{"compound": "gaseous FeCp(NH2)", "system": "name: amido(cyclopentadienyl)iron", "method": "G0W0@ωB97X-D3(BJ)//ωB97X-D3(BJ)", "remark": "not checked against measurements", "binding energy of occupied level 19, counted from the highest, with levels of like energy grouped [eV]": 13.9, "binding energy of occupied level 20, counted from the highest, with levels of like energy grouped [eV]": 13.9, "binding energy of occupied level 21, counted from the highest, with levels of like energy grouped [eV]": 14.2, "binding energy of occupied level 22, counted from the highest, with levels of like energy grouped [eV]": 15.3, "binding energy of occupied level 23, counted from the highest, with levels of like energy grouped [eV]": 15.5, "binding energy of occupied level 24, counted from the highest, with levels of like energy grouped [eV]": 17.6}
{"compound": "GaN(0001), with three Cl for every four top Ga atoms", "system": "ligand transfer Cl* + Hacac → acac* + HCl, which hands acac to a top Ga atom (originally bonded to 3 N and 2 Cl), 1.05 nm² cell", "method": "ωB97M-V//r2SCAN+rVV10", "remark": "not checked against measurements; includes a rearrangement after desorption; other bonds change too; the polar slab has an unscreened field", "energy change on desorption of the gaseous product [eV]": -0.31}
{"compound": "Ni at the coincidence interface of Mo(110) with TiN(001)", "system": "substituting for Mo 1.1 Å from the interface plane, one solute atom per 0.84 nm², matched at 12:10 surface cells, rotated by 26.2°, TiN strained by -1.9% and -4.1%", "method": "DFT-r2SCAN", "remark": "not checked against measurements; an idealized interface, with no sites tried inside the TiN", "E_seg vs. substitutional solute in bulk Mo (E_seg < 0: segregation favored) [eV]": -0.95}
{"compound": "ordered Hf0.5Zr0.5O2", "space_group": "Pc", "system": "Hf-site Rh, polar orthorhombic phase, Hf and Zr in alternate (001) planes, charge +1, spin 1, about C1 symmetry, nucleus: O with 1 Rh at 1.80 Å, 1 Hf at 2.48 Å and 1 Zr at 2.51 Å, 1.8 Å from the atom with the most spin", "method": "r2SCAN on HSE06 geometries", "remark": "in a test radical the isotropic part was over 25% off the all-electron value", "isotropic ¹⁷O hyperfine constant A_iso [MHz]": -34.9, "anisotropic part b of the ¹⁷O hyperfine interaction (A∥ = a_iso + 2b) [MHz]": 22.4}
{"compound": "metathesis reaction Al(CH3)2Cl + SiH2I2 → Al(CH3)2I + SiH2ClI in the gas phase", "method": "transition-state theory with Eckart tunneling on PBE0-D3(BJ)//ωB97X-D3(BJ)", "remark": "not checked against measurements", "log10 rate constant (cm3 molecule-1 s-1, 100 °C, high-P limit)": -20.3, "log10 rate constant (cm3 molecule-1 s-1, 200 °C, high-P limit)": -19.3, "log10 rate constant (cm3 molecule-1 s-1, 300 °C, high-P limit)": -18.5, "log10 rate constant (cm3 molecule-1 s-1, 400 °C, high-P limit)": -18.0}
{"compound": "tetragonal (P42/nmc) phase of Hf0.5Zr0.5O2 doped with Li on 6.25% of cation sites, with 4.69% of the O sites vacant for charge compensation", "system": "no applied stress, one SQS realization with cell contents Hf15Zr15Li2O61", "method": "r2SCAN+rVV10", "remark": "the tetragonal cell is distorted, and is tetragonal only on average; the cell is held, and may deform if free; nearer to cubic than to tetragonal", "effective polar-mode frequency [cm-1]": 229}
{"compound": "monoclinic ZrO2", "space_group": "P21/c", "system": "O-site N neighboring Zr-site Sc, charge +1, spin 1/2, on the O site with 3 Zr at a mean 2.09 Å, about C1 symmetry, nucleus: Zr with 7 O at 2.08 to 2.28 Å, 3.14 Å from the atom with the most spin", "method": "r2SCAN on HSE06 geometries", "⁹¹Zr quadrupole coupling constant CQ [MHz]": -43.6, "Voronoi spin population of the atom [electrons]": 0.008}
{"compound": "zinc-blende ZnS(110) at 1 ML H2S (one per top Zn), a third of it split into SH and H", "system": "surface S atom (bonded to 2 H; donating an H bond to S; 1.9 Å above the adsorbate-free surface's top heavy atom) beside reacted HCl (split into Cl (on Zn) and H (on S)), at a coverage of 0.82/nm²", "method": "r2SCAN on r2SCAN+rVV10 geometries", "remark": "the surface is metastable, as it has a lower form; other products may be lower", "ground-state Bader charge of S [e]": -0.04, "Q_Bader of S (final state, incl. core-hole charge) [e]": -0.05}
{"compound": "AlN(10-10), with one F on each top Al and one H on each top N", "system": "surface F atom (bonded to Si of the adsorbate; accepting an H bond from N; 0.9 Å above the adsorbate-free surface's top heavy atom) beside reacted SiH2Cl2 (split into ClFH2Si (with F from the slab, with no bond to the surface) and Cl (on Al)), at a coverage of 1.08/nm²", "method": "r2SCAN on r2SCAN+rVV10 geometries", "remark": "other products may be lower", "ground-state Bader charge of F [e]": -0.85, "Q_Bader of F (final state, incl. core-hole charge) [e]": -0.04}
{"compound": "HBr-adsorbed graphite(0001)", "system": "molecular adsorption, coverage 0.77 nm⁻²", "method": "RPBE-D3//r2SCAN+rVV10", "remark": "not checked against measurements", "adsorption energy E_ads (negative = exothermic) [eV]": -0.21}
{"compound": "non-crystalline Ga-Zn oxide of metal composition Ga:Zn = 5:1", "system": "O atom (bonded to 3 Ga; 3.84 Å from the defect) at an O vacancy (charge +2; the missing O was bonded to 3 Ga; nearest metals Ga at 2.0 Å, Ga at 2.1 Å, Ga at 2.7 Å, Ga at 2.9 Å and Ga at 3.3 Å)", "method": "DFT-r2SCAN", "remark": "such values missed their lab check; a learned potential made the glass; includes a lasting rearrangement of the glass", "¹⁷O QCC (C_Q) [MHz]": 5.19, "electric-field-gradient (EFG) asymmetry η": 0.17}
{"compound": "the reaction HCOOH* → HCO* + OH* on Mo(321) precovered with 10.8 F per nm²", "system": "1.11 nm² cell", "method": "harmonic transition-state theory on rev-vdW-DF2", "remark": "this method missed its lab check on clean surfaces' barriers; any barrier to entering the layer is left out", "log10(reaction probability per collision from the gas) at 300 °C, site blocking by the layer ignored": -3.1}
{"compound": "RuCl4* → RuCl3* + Cl* on Ru(0001) precovered with 5.9 CH3/nm²", "system": "lateral cell area: 1.02 nm²", "method": "harmonic transition-state theory on rev-vdW-DF2", "remark": "this method missed its lab check on clean surfaces' barriers; the saddle has no imaginary mode on a rigid slab; the layer rearranges into a higher form than its reference, and a lower one may exist; may be too fast, as any rise to the separated fragments isn't counted", "base-10 logarithm of the forward reaction rate constant in s⁻¹ at 200 °C": 9.9, "base-10 logarithm of the forward reaction rate constant in s⁻¹ at 300 °C": 10.4, "base-10 logarithm of the forward reaction rate constant in s⁻¹ at 400 °C": 10.7, "log10(reaction probability per collision from the gas) at 300 °C, site blocking by the layer ignored": 0.0}
{"compound": "gas-phase Cr(CO)4⁺ production via e⁻ + Cr(CO)4(N2) → Cr(CO)4⁺ + N2 + 2e⁻", "method": "ωB97M-V//ωB97X-D3(BJ)", "remark": "far from the other functionals; a ground state's spin is unsure", "thermochemical threshold at 0 K [eV]": 7.05}
{"compound": "non-crystalline In-Ga oxide of metal composition In:Ga = 1:1", "system": "O atom (bonded to 1 In and 3 Ga; to 1 In and 2 Ga without the defect; 2.63 Å from the defect) at interstitial H (charge -1; as H on metal; nearest metals Ga at 1.7 Å, Ga at 2.0 Å, In at 3.1 Å, In at 3.1 Å and In at 3.3 Å)", "method": "DFT-r2SCAN", "remark": "such values missed their lab check; a learned potential made the glass; usually not the lowest form at this charge", "¹⁷O QCC (C_Q) [MHz]": 2.06, "electric-field-gradient (EFG) asymmetry η": 0.87}
{"compound": "otherwise H-passivated 4H-SiC(0001) surface with bilayer-high steps", "system": "reaction H(g) + SiH2Cl* → SiH2* + HCl(g) (abstraction by a radical) at a surface C atom at a step's edge, co-adsorbed H on an adjacent C, slab supercell with 2.62 nm² surface area per side", "method": "transition-state theory on r2SCAN+rVV10", "remark": "this method missed its lab check on barriers", "log10 of the rate in s⁻¹ per unoccupied site for gas-phase reactant at 1 Torr crossing the barrier at 1100 °C": 4.3, "log10 of the rate in s⁻¹ per unoccupied site for gas-phase reactant at 1 Torr crossing the barrier at 1350 °C": 4.5, "log10 of the rate in s⁻¹ per unoccupied site for gas-phase reactant at 1 Torr crossing the barrier at 1600 °C": 4.7}
{"compound": "InGaZnO4", "space_group": "P2/m", "system": "N on O's site next to a vacancy of In, Ga and Zn ordered in rows, charge +1, spin 1/2, on the In site with 6 O at a mean 2.19 Å and the O site with 1 Ga and 3 In at a mean 2.15 Å, about C1 symmetry, nucleus: Zn with 4 O at 1.93 to 2.16 Å, 3.84 Å from the atom with the most spin", "method": "PBEsol on HSE06 geometries", "quadrupole coupling constant of ⁶⁷Zn [MHz]": 29.4, "Voronoi spin population of the atom [electrons]": 0.005}
{"compound": "cubic In2O3", "system": "O self-interstitial neighboring an O self-interstitial, charge -2, C1 symmetry, local vibrational mode: the 2nd highest of 5", "method": "HSE06 at r2SCAN's lattice", "remark": "its lab check passed, but had no case like this", "harmonic frequency calculated in the 80-atom host supercell with one k-point [cm-1]": 725}
{"compound": "reaction Ti(N(CH3)2)3Cp(g) + 2 SiH3N(CH3)2(g) → TiSi2(s) + CpH(g) + 5 CH3NCH2(g) + 5 H2(g)", "method": "rev-vdW-DF2", "remark": "this method missed its lab check, putting depositions too far uphill", "ΔEel for the reaction [eV]": 6.85, "Gibbs free energy change at 200 °C for gaseous reactants and products each at 1 bar [eV]": 0.71, "Gibbs free energy change at 300 °C for gaseous reactants and products each at 1 bar [eV]": -0.38, "Gibbs free energy change at 400 °C for gaseous reactants and products each at 1 bar [eV]": -1.46}
{"compound": "ferroelectric LiNbO3", "space_group": "R3c", "system": "Er on Li's site", "method": "DD-RSH-CAM", "no-phonon line energy for hole trapping by the defect in charge state +1 [eV]": 5.12, "Franck–Condon relaxation energy on hole trapping by the +1 charge state [eV]": 0.80, "mean energy of the phonons coupled to hole capture by a centre of charge +1 [meV]": 95, "lower bound on the electron–phonon coupling strength (Huang–Rhys S) for hole capture at defect charge +1": 8.4, "ΔEb (classical, nonradiative hole capture, q = +1) [eV]": 5.88, "Eem (radiative h⁺ capture, initial charge +1) [eV]": 4.33}
{"compound": "H_i in a-In-Ga-O (In:Ga = 1:5)", "system": "simulation cell of 180 atoms, sample ID 3", "method": "HSE06 + transition-state theory with r2SCAN prefactors", "remark": "a learned potential made the glass; the activation energy is too high, to judge by measurements", "log10 diffusion coefficient (cm²/s) of the defect with charge +1 at T = 100 °C": -21.9, "log10 diffusion coefficient (cm²/s) of the defect with charge +1 at T = 200 °C": -17.5}
{"compound": "alpha-quartz SiO2", "space_group": "P3221", "system": "Si-site Hf neighboring a Li interstitial, charge 0, spin 1/2, about C2 symmetry, nucleus: O with 1 Si at 1.60 Å and 1 Hf at 1.94 Å, 1.94 Å from the atom with the most spin, mean of 2 alike", "method": "DFT-HSE06", "remark": "this charge is never the stable one", "smallest-magnitude principal value of the ¹⁷O hyperfine tensor [MHz]": -3.86, "¹⁷O principal hyperfine coupling constant (middle by magnitude) [MHz]": -5.99, "¹⁷O principal hyperfine coupling constant (largest in magnitude) [MHz]": -8.20, "A_iso^core(¹⁷O) [MHz]": -0.19}
{"compound": "single oxygen vacancy near the interface between (100)-oriented orthorhombic Hf0.5Zr0.5O2 and the amorphous Al2O3 beneath it", "system": "site with 2 Al and 1 Hf neighbors in amorphous Al2O3, 0.7 Å away from interface 1", "method": "DFT-HSE06", "remark": "one site in one model", "net magnetic moment (spin only) in charge state +2 [μ_B]": 0.00, "shortest Al–Hf separation across the vacancy, charge state +2 [Å]": 3.26}
{"compound": "SiH2Cl2 on fluorinated hexagonal La2O3(0001) exposing 15.0 F per 100 Å²", "system": "molecular adsorption, coverage 0.83 nm⁻²", "method": "r2SCAN+rVV10", "remark": "one of several forms of this termination; the surface is metastable, as it has a lower form", "Bader charge on the adsorbate (net, positive for electron loss) [e]": 0.04, "adsorption-induced vacuum level shift [eV]": -0.32}
{"compound": "diamond cubic Si", "space_group": "Fd-3m", "system": "As substitutional neighboring a N interstitial, net magnetization 0 μB (q = +2), 1 μB (q = +1)", "method": "DFT-r2SCAN", "remark": "one charge is never the lowest (negative U); the pair isn't bound at some charges; one charge would lose its carrier to a band; this method missed its lab check", "transition level ε(2+/+) measured from the VBM [eV]": -0.03, "transition level ε(2+/+) measured down from the CBM [eV]": 0.80}
{"compound": "amorphous Al2O3 with an amorphous ZrO2 overlayer", "system": "Al atom (bonded to 4 O at 1.72 to 2.08 Å; 1.8 Å from the defect's centre; 1.6 Å into the amorphous Al2O3 from the interface) at an O vacancy (charge 0; 2.0 Å into the amorphous Al2O3 from the interface) in a stack", "method": "HSE06 ΔSCF", "remark": "atoms' shifts narrowly missed their lab check; one small model of the interface; the frozen core made Al's shifts 12% off in test molecules", "ΔBE(Al 2p) vs. the interior mean of defect-free amorphous Al2O3 [eV]": -1.16}
{"compound": "pristine W(110)", "system": "surface W atom (bonded to 10 W, and to Cl and W of the adsorbate; 0.1 Å above the adsorbate-free surface's top heavy atom; one of 4 alike) beside reacted WCl6 (split into Cl4W (on W) and 2 × Cl (on W)), at a coverage of 0.88/nm²", "method": "PBEsol ΔSCF on r2SCAN+rVV10 geometries", "remark": "its lab check passed, but had no case like this; other products may be lower", "W 4f7/2 binding energy (referenced to the Fermi level, calibrated to one measured line) [eV]": 31.38, "W 4f7/2 chemical shift referenced to the substrate's own W 4f7/2 line [eV]": -0.01}
{"compound": "the gas-phase oxidative addition Ru(dmbd)(CO)2 + HF → RuH(dmbd)F(CO)2", "system": "dmbd: 2,3-dimethylbutadiene", "method": "transition-state theory with Eckart tunneling on PW6B95-D3(BJ)//ωB97X-D3(BJ)", "remark": "the same calculation in ωB97M-V missed its lab check on rates; part of the path wasn't followed, so the barrier may be higher; may be far slower at low pressure", "log10 rate constant (cm3 molecule-1 s-1, 100 °C, high-P limit)": -25.0, "log10 rate constant (cm3 molecule-1 s-1, 200 °C, high-P limit)": -22.6, "log10 rate constant (cm3 molecule-1 s-1, 300 °C, high-P limit)": -20.9, "log10 rate constant (cm3 molecule-1 s-1, 400 °C, high-P limit)": -19.7}
{"compound": "bare Al(111)", "system": "reaction GaMe3 → GaMe2* + Me* (dissociative adsorption), 1.10 nm² cell", "method": "r2SCAN+rVV10", "ΔE_ZPE of the intrinsic activation barrier (adsorbed state → TS) [eV]": -0.02, "difference in zero-point energy between the transition state and the separated reactants [eV]": 0.02, "zero-point energy correction to the adsorption energy before reaction [eV]": 0.04, "change in the product's energy relative to the separated reactants on including ZPE [eV]": 0.01}
{"compound": "PtAl2", "space_group": "Fm-3m", "system": "Li migration by the vacancy mechanism, on Al's site, paired with a vacancy of Al", "method": "DFT-r2SCAN", "remark": "this method missed its lab check", "activation energy for diffusion with a frozen-in vacancy concentration [eV]": 0.98}
{"compound": "hydrogen-free silicon oxycarbide glass with 9 atomic percent carbon (simulated as Si42C10O64)", "system": "reaction Si-C + HBr → Si-Br + H-C of one molecule with one Si-C bond, attack at Si bearing 2 O and 2 C, at one 1.97 Å bond selected for a low-energy TS, leaving C attached to 4 Si with its other bonds at 84°, 104° and 129° to this one", "method": "transition-state theory on r2SCAN+rVV10", "remark": "not checked against measurements; the glass is a bond-switching model; no tunnelling or back reaction", "log₁₀(k0/s⁻¹) at 900 °C, with the zero-point term absorbed into the prefactor k0": 12.2}
{"compound": "MgO", "space_group": "Fm-3m", "system": "Mg-site Cd, charge +1, spin 1/2, about D2h symmetry, nucleus: Mg with 6 O at 2.05 to 2.12 Å, 2.12 Å from the atom with the most spin, mean of 2 alike", "method": "DFT-HSE06", "remark": "the isotropic part lacks core polarization", "²⁵Mg HFC principal component Aii (smallest in magnitude) [MHz]": 0.10, "²⁵Mg HFC principal component Aii (middle in magnitude) [MHz]": 1.31, "largest-magnitude principal value of the ²⁵Mg hyperfine tensor [MHz]": 1.32}